Computed values

Q: What does GGA-PBEsol give for a (101)-oriented surface of LaSc5Rh4 (space group P4/mmm) (d_slab = 12.6 Å) (remark: doubtful)?
A: The electronic density of states near the Fermi level (within about 0.2 eV) is 0.692 states/eV per atom.

Q: What does SevenNet-0 (machine-learned potential) give for Mg2ZnNiF8 (space group P-1)?
A: The mean atomic volume is 11.6 Å^3/atom.